Simulation summary

| formula | space group | method | theoretical E_onset − Eg [eV] | direct absorption edge (α = 10 μm⁻¹) [eV] | direct contribution to the absorption coefficient at 589 nm [per μm] | ideal solar conversion efficiency of a 0.5 micron thick PV cell without phonon-assisted absorption [%] |
|---|---|---|---|---|---|---|
| K2Sc2Te6Zr | C2/m | r²SCAN+rVV10 shifted to the HSE06 gap | 0.55 | 1.65 | 17 | 17.5 |